Computed values

As2 Ba1 Na4 (R-3m), neutral Ba antisite on the Na site (BaNa) (11-fold site), 28-atom cell, from the pure elements | r²SCAN+D3(BJ) (remark: doubtful: it includes the strain energy of another functional's geometry) | ΔEf 0.23 eV
Au1 Co1 La6 Rh2 (R3), neutral La vacancy (VLa) (site 1 of 2), 30-atom cell, from the pure elements | PBEsol | ΔEf 1.55 eV